{"formula": "freestanding (100)-oriented ZrO2 thin film 6 cation layers thick, cut from the ferroelectric orthorhombic Pca2_1 phase", "case": "polar axis c, with 1 × (O added as a peroxide) on each face per 26 Å² cell", "xc": "r2SCAN on r2SCAN+rVV10 geometries", "remark": "not checked against measurements; the bare film is only metastable; it may have no barrier to the lower form; only metastable", "ΔE per O added as peroxide (from bare film + O2, ΔE < 0 favourable) [eV]": 0.064}
{"formula": "freestanding (011)-oriented HfO2 thin film 8 cation layers thick, cut from the ferroelectric orthorhombic Pca2_1 phase", "case": "polar axis c, with 1 × (F⁻ added on the positive face and H⁺ added on the negative face) per 37 Å² cell", "xc": "r2SCAN+rVV10", "remark": "not checked against measurements; the bare film is only metastable", "reaction energy ΔE per +/− charge pair deposited on the surfaces of the adsorbate-free slab, with HF as reactant (negative if downhill) [eV]": -3.737}
{"formula": "a free-standing (011) film of 8 cation layers cut from polar orthorhombic (Pca21) Hf0.5Zr0.5O2", "case": "polar axis c, Hf and Zr in alternate planes, with 4 H2O taken up on each face and 1 × (H⁺ taken off on the positive face and H⁺ added on the negative face) per 37 Å² cell", "xc": "one-shot HSE06 on r2SCAN+rVV10 orbitals and geometries", "remark": "not checked against measurements; the bare film is only metastable", "reaction energy per cell of the bare film taking up H2O (negative when exothermic) [eV]": -8.986}
{"formula": "a free-standing (10-10) film of 4 cation layers cut from hexagonal (P-3m1) La2O3", "case": "indexed on a 3.9 × 3.9 × 6.1 Å cell, 2×1 cell, with 5 H2O taken up on each face per 48 Å² cell", "xc": "one-shot HSE06 on r2SCAN+rVV10 orbitals and geometries", "remark": "the same calculation in r2SCAN+rVV10 missed its lab check; the bare film is only metastable", "ΔE_ads per H2O vs. the bare slab (exothermic if negative) [eV]": -1.325}